First-principles data

When the (10-10) face of transjordanite (dinickel phosphide) (5.0 Å thick film) is calculated with DFT-PBEsol, the work function Φ is 5.0 eV.
We ran PBE+D3 on a (110)-oriented fluorite-type CuAl₂ surface (No. 225) (10.2 Å thick film) and found that its work function Φ is 4.4 eV.
When a (110) surface slab of MgHgS₂ (roughly 11 Å in thickness, a {100} face of the cubic parent, outermost mercury substituted with lead) is calculated with DFT-PBE, the work function Φ is 3.7 eV.
We ran BLYP on a (010)-oriented Al₂CuNi surface (No. 8) (8.7 Å thick film) and found that its work function Φ is 3.8 eV.